Simulation summary

With r2SCAN meta-GGA, we obtain for rhombohedral LaAl$_{3}$S$_{6}$ (#146) an elastic Debye temperature of 372.1 K.
Calculations on the point defect Va$_\text{Br}^{×}$ in orthorhombic CsI$_{2}$Br (#62) (32-atom cell) with r2SCAN meta-GGA yield a largest shift of a host atom of 0.564 Å.
Calculations on trigonal RuRhCoAl$_{3}$(11-20) (#156) (6.2 Å film) with r2SCAN meta-GGA yield a surface energy of 2.4 J/m².
With r²SCAN+SOC, we obtain for Y4CBiSb (Cmcm) a density of states within about 0.4 eV of the Fermi level of 0.687 states/eV per atom.
With DFT (PBEsol), we obtain for triclinic Pt$_{3}$AgAuCu$_{2}$ (#1) a density of states within about 0.4 eV of the Fermi level of 0.642 states/eV per atom and an energy of mixing from Pt3Ag2Cu2 and Pt3Au2Cu2 in the C2/m structure of -2.992 meV/atom.
With DFT-LDA, we obtain for tetragonal Ba$_{2}$IrO$_{4}$(001) (#139) (19.8 Å film) a work function of 2.4 eV.
Calculations on the (001) surface of ZnO2 (Pa-3) (4.9 Å film) with HSE12 yield a calculated smallest direct gap of 4.688 eV.
With TM, we obtain for monoclinic GaAl$_{3}$As$_{2}$Sb$_{2}$ (#8) a formation energy of -0.2 eV per atom.
Calculations on a neutral Te vacancy (site 2 of 2) in Y6Si2PTe3 (C2/m) (36-atom cell, from the pure elements) with HSE06 hybrid DFT (remark: doubtful: it includes the strain energy of another functional's geometry) yield a formation energy of 4.1 eV.
Calculations on the (110) surface of Ba3Cu2Si4 (C2/m) (7.7 Å film) with DFT (PBEsol) yield a surface energy of 0.8 J/m².
Calculations on the point defect Zn$_\text{Ga}$ in tetragonal InGaSn$_{2}$ (#123) (1 in 8) with r²SCAN+D3(BJ)-ATM (remark: doubtful: the cells may differ in a second way, such as a distortion that only some of them made, so their differences needn't come from the stated change) yield a density of states within about 0.4 eV of the Fermi level of 0.449 states/eV per atom.
With r²SCAN+D3(BJ), we obtain for HfZrTiS3Se3 (Cm) a volume of 23 Å³ per atom.
Calculations on tetragonal MnCoNi$_{2}$Al$_{4}$ (#123) with r2SCAN meta-GGA yield a calculated band gap of 0.0 eV.
With r2SCAN meta-GGA, we obtain for tetragonal BaPbCl$_{4}$ (#123) a volume of 31 Å³ per atom.
Calculations on the point defect Li$_\text{i}^{×}$ in trigonal Cs$_{3}$H$_{2}$F (#164) (24-atom cell, from the pure elements) with DFT (PBEsol) yield a formation energy of 0.9 eV.
With DFT-LDA, we obtain for the (110) surface of Al2GeSe (I-42d) (6.1 Å film) (remark: doubtful) a work function of 5.1 eV.